F on freestanding ML-MoS2, surface coverage 0.72 /nm² by r²SCAN+rVV10 => shortest bond from adsorbate F to surface S 1.82 Å